DFT results

Q: What does r²SCAN+rVV10 give for Si(100)-(2×1), with one H on each dimer atom, after adsorbing 3.4 HCl per nm² (1.18 nm² cell) (remark: a rebuilt layer, which a real surface needn't reach)?
A: The back-bond scission count per cell is 4.

Task: estimate the CCSD(T)//ωB97X-D3(BJ) result for gaseous [LiCl]2 (name: lithium chloride dimer) (remark: not checked against measurements).
Answer: vertical ionization energy 10.85 eV and IE_ad 9.51 eV

Q: What does r2SCAN meta-GGA give for the 12 O atoms (those within 4 Å of the defect) at an O vacancy (charge 0; the missing O was bonded to 1 In and 2 Zn; nearest metals Zn at 1.7 Å, Zn at 1.7 Å, In at 2.5 Å, Ga at 3.6 Å and Zn at 3.6 Å) in amorphous InGaZnO4 (cooled at 270 K/ps) (remark: not checked against measurements; a learned potential made the glass)?
A: The mean O 1s ΔBE (initial state, same atoms, defective minus defect-free) is 0.01 eV.

Task: estimate the PBEsol ΔSCF on r²SCAN geometries result for the oxygen–oxygen complex (O_i–O_i) in cubic Y2O3 [No. 206] (charge 0, atom: Y with 8 O at 2.22 to 2.46 Å, 2.2 Å from the defect) (remark: such values missed their lab check, which had only other elements).
Answer: Y 3d XPS chemical shift vs. the equivalent site in the defect-free crystal 0.08 eV and Y 3d XPS chemical shift vs. the mean of all yttrium sites in the defect-free crystal 0.05 eV

Task: estimate the r²SCAN+rVV10 result for an unsupported (0001) nanosheet of 6 cation layers taken from the wurtzite polymorph of AlN (P6_3mc) (2×2 cell, with 3 × (F⁻ added on the positive face and H⁺ added on the negative face) per 33 Å² cell) (remark: not checked against measurements).
Answer: mean bond length of F bound to 1 cation (at the polarization's positive face) 1.66 Å, mean Bader charge of F bound to 1 cation (at the polarization's positive face) -0.86 e, mean bond distance from F to its 2 nearest-neighbor cations at the surface the polarization points toward 1.91 Å, mean net Bader charge of F coordinated to 2 metal atoms at the positive polar face -0.89 e, mean bond distance from N to its 4 nearest-neighbor cations at the surface the polarization points toward 1.90 Å and mean net Bader charge of N coordinated to 4 metal atoms at the positive polar face -2.39 e

Q: What does scalar-relativistic MP2 give for an isolated pair of neutral Ne and Cr atoms (lowest electronic state found, relative to the separate atoms) (remark: not checked against measurements)?
A: The pair interaction energy at an interatomic distance of 0.9 Å is 70.98 eV, the pair interaction energy at an interatomic distance of 1 Å is 47.96 eV, the pair interaction energy at an interatomic distance of 1.1 Å is 30.79 eV, the pair interaction energy at an interatomic distance of 1.2 Å is 19.59 eV, the pair interaction energy at an interatomic distance of 1.3 Å is 12.52 eV and the pair interaction energy at an interatomic distance of 1.4 Å is 8.157 eV.

Task: estimate the optB88-vdW//r²SCAN+rVV10 result for the reaction O-H* + MoF6 → O-MoF5* + HF at a full inhibitor layer of bis(dimethylamino)dimethylsilane (bound by SiMe2(NMe2)2 + H* → SiC4H12N* + C2H7N; 1.8 per nm²) on amorphous Al2O3 with 7.2 OH per 100 Å² of surface (1.11 nm² cell) (remark: not checked against measurements; one patch of a glass that a learned potential made; the slab has a lower form).
Answer: final-state energy with products adsorbed, relative to reactants at infinite separation -1.90 eV and reaction energy to the fully separated products, referenced to the separated reactants -1.16 eV

Q: What does LAK on r²SCAN geometries give for an O atom (bonded to 3 In and 1 Zn; 3.19 Å from the defect) at an O vacancy (charge +2; the missing O was bonded to 2 In and 2 Zn; nearest metals In at 2.1 Å, Zn at 2.6 Å, Zn at 2.6 Å, In at 2.7 Å and Zn at 3.2 Å) in In-Zn-O in the amorphous phase (In:Zn at. ratio 1:3) (remark: such values missed their lab check; a learned potential made the glass; includes a lasting rearrangement of the glass)?
A: The nuclear quadrupole coupling constant C_Q of ¹⁷O is 3.54 MHz.

Q: What does optB88-vdW//rev-vdW-DF2 give for surface decomposition of HCHO* to CH2* + O* on the Si termination of NbSi2(10-12) (remark: not checked against measurements; the surface itself rearranges)?
A: The ΔE_rxn (species adsorbed separately) is -1.44 eV.

Q: What does r²SCAN molecular dynamics give for a recoiling As atom in GaAs [No. 216] (bonded to 4 Ga, 144-atom cell at 0 K, kicked about 3° off [100], 52° from pointing at a bonded neighbour, on a line that passes 1.9 Å from the Ga atom 4.3 Å ahead, one trajectory after a recoil of 13.1 eV)?
A: The PKA kinetic energy at t = 62.1 fs is 3.23 eV, the PKA kinetic energy at t = 92.14 fs is 0.76 eV, the PKA kinetic energy at t = 137.14 fs is 0.27 eV, the PKA kinetic energy at t = 204.64 fs is 0.16 eV, the PKA kinetic energy at t = 302.14 fs is 0.17 eV and the PKA kinetic energy at t = 452.14 fs is 0.02 eV.

Q: What does transition-state theory on rev-vdW-DF2//r²SCAN+rVV10 give for the reaction HfCl4 → HfCl3* + Cl* at a full inhibitor layer of 1,3-dimethylimidazol-2-ylidene (bound by IMe → C5H7N2* + ½ H2; 3.8 per nm²) on pristine Ru(0001) (1.57 nm² cell, gas at 10 Pa) (remark: not checked against measurements; an unconfirmed saddle; with estimated vibrations)?
A: The Arrhenius E_a of the reaction from the adsorbed state at 250 °C is 1.98 eV, the log10[k(250 °C)/s⁻¹] for the adsorbed precursor state reacting is -7.1, the log10 of the rate constant of the reverse reaction in s⁻¹ at 250 °C is 6.5 and the log10 of forward reaction events per site per second at 250 °C, disregarding the reverse reaction is -16.1.

Q: What does one-shot HSE06 on r²SCAN+rVV10 orbitals and geometries give for a free-standing (001) slab of monoclinic (P21/c) Hf0.5Zr0.5O2 with 6 cation layers (Hf and Zr in alternate planes, at -3% biaxial strain, bare) (remark: this method missed its lab check; the k-mesh can miss a band edge)?
A: The ionization energy from the bulk VBM at the surface with the higher vacuum level is 8.79 eV and the ionization energy (IE) from the bulk VBM to the lower of the two faces' vacuum levels is 8.68 eV.